La2HfZrPt2 intermetallic in C2/c, No. 15, neutral interstitial neon (Ne_i), calculated in a cell of 24 atoms by MVS → DOS near EF (about ±0.4 eV) 0.807 states/eV per atom
wurtz-stannite Cu2HgSiS4, tellurium incorporated on the mercury sublattice (Te_Hg), 1 of 4 replaced by hybrid DFT (HSE06) → theoretical largest spacing between adjacent energy levels near the Fermi level 0.737 eV, theoretical HOMO-LUMO gap 0.737 eV, total magnetic moment per cell 2 μ_B, largest single-site spin moment (m_max) 0.571 μ_B
NbW2MoTe8 in P3m1 by HSE03 → DOS near EF (about ±0.4 eV) 0.264 states/eV per atom
Y2Sc4AsS5 in P1 by PET-MAD-S 1.6 (machine-learned potential) → formation energy -2.1 eV per atom
Au3GaSn intermetallic in P21/m, No. 11, (010) surface plane, 8.4 Å slab by DFT (r2SCAN) → surface formation energy 0.7 J m⁻²
In5P3As2 in C2/m, Se substituting for P (site 2 of 2), 1 in 9 by hybrid DFT (HSE06) → DOS near EF (about ±0.4 eV) 0.357 states/eV per atom
Ca6PdBi2 intermetallic in P-62m, No. 189, (10-10) surface plane, 7.2 Å slab by BEEF-vdW → theoretical energy gap 0.0 eV
Pt2NiCu9 in P-3m1, (0001) surface, 6.3 Å film by hybrid DFT (HSE06) → DOS near EF (about ±0.2 eV) 0.201 states/eV per atom